Computed values

- MgPtGa4 in Cmcm: r2SCAN distance between the nearest platinum and gallium atoms 2.51 Å, shortest Ga–Ga bond length 2.59 Å, distance between the nearest magnesium and gallium atoms 2.69 Å
- Rb$_2$CaZnAs$_2$ in Ibam: HSE06 calculated electronic band gap 1.53 eV
- Nb$_2$Mo$_3$ in I4/mmm: r2SCAN mean atoms-in-molecules (AIM) charge on Nb 0.60 e, mean atoms-in-molecules (AIM) charge on Mo -0.40 e
- Pd$_3$Ag$_5$Au$_2$ in P-1: r2SCAN orbital-resolved DOS at E$_F$ for Pd 4d (eV⁻¹ per Pd atom) 0.32, orbital-resolved DOS at E$_F$ for Ag 4d (eV⁻¹ per Ag atom) 0.043, orbital-resolved DOS at E$_F$ for Au 5d (eV⁻¹ per Au atom) 0.080